DFT results

Calculations on a (001) surface slab of Fe2Co (about 12 Å thick ({110} on the underlying cubic axes), with Mn for the outermost Fe) with GGA-PBEsol (remark: doubtful) yield a net magnetic moment μ of 2.25 μB/atom. Calculations on Ru2Rh2Co5 (Imm2) with MS1 yield a net magnetic moment μ of 1.16 μB/atom. With GGA-PBEsol, we obtain for Ti2Au3 (I4/mmm) a net magnetic moment μ of 0.14 μB/atom. With r²SCAN, we obtain for a (100)-oriented surface of Cs2IrCl4Br2 (No. 139) (14.8 Å film) a net magnetic moment μ of 0.11 μB/atom.